With DFT (r2SCAN), we obtain for LiCaCoH6 (F-43m, No. 216) an electron density of states mass of 1.5 m_e, an effective density of conduction states at 300 K of 4.6e+19 per cm³, a distance to the next conduction band of 2.95 eV, a hole mass of 28 m_e and a distance to the next valence band of 0.00 eV.
Calculations on BiNiAtO6 (P-31c) with r²SCAN+U yield an electron density of states mass of 2.2 m_e, an effective density of conduction states at 300 K of 8.4e+19 per cm³, a distance to the next conduction band of its spin of 0.00 eV, a hole mass of 0.82 m_e, a hole density of states mass of 1.2 m_e and an effective density of valence states at 300 K of 3.3e+19 per cm³.
Calculations on Ba2Nb2O7 (C2/m, No. 12) with DFT (r2SCAN) yield an electron density of states mass of 0.80 m_e, an effective density of conduction states at 300 K of 1.8e+19 per cm³, a distance to the next conduction band of 0.14 eV, a hole mass of 3.7 m_e, a hole density of states mass of 5.3 m_e and an effective density of valence states at 300 K of 3.1e+20 per cm³.
Calculations on Cs2Ru(NO)Cl5·2H2O (P21/c, No. 14) with DFT (r2SCAN) yield an electron density of states mass of 19 m_e, an effective density of conduction states at 300 K of 2e+21 per cm³, a distance to the next conduction band of 0.00 eV, a hole mass of 36 m_e, a hole density of states mass of 17 m_e and an effective density of valence states at 300 K of 1.8e+21 per cm³.